Simulation summary

According to r2SCAN, a (001) slab of FeZn2 [No. 63] (film 12.6 angstroms in thickness) has a mean density of states in a window of roughly ±0.2 eV centred on E_F of 0.481 states/eV per atom, a degree of spin polarisation around E_F of -37.66 % and a largest single-site spin moment (m_max) of 2.978 μ_B.